DFT results

[r2SCAN+rVV10] tetragonal CsAgCl2: first-neighbor distance r(Ag–Cl) = 2.50 angstrom, first-neighbor distance r(Cs–Cl) = 3.40 angstrom
[DFT (r2SCAN)] BaZn(SeO3)2 in P21/c: first-neighbor distance r(Se–O) = 1.67 angstrom, first-neighbor distance r(Zn–O) = 1.93 angstrom, first-neighbor distance r(Ba–O) = 2.78 angstrom
[DFT (r2SCAN)] SrBiO(AsO4) in P-1: first-neighbor distance r(As–O) = 1.68 angstrom, first-neighbor distance r(Bi–O) = 2.10 angstrom, first-neighbor distance r(Sr–O) = 2.51 angstrom
[DFT (r2SCAN)] BaCu(CO3)F2 in Pbcm: first-neighbor distance r(C–O) = 1.27 angstrom, first-neighbor distance r(Cu–F) = 1.91 angstrom, first-neighbor distance r(Ba–F) = 2.81 angstrom